Computed values

[DFT (PBEsol)] BeZn₃S₄ (space group I-42m): volume per atom = 17.8 A^3/atom
[r2SCAN+D3(BJ)] HfZrPtS₆ (space group P3m1): volume per atom = 21.2 A^3/atom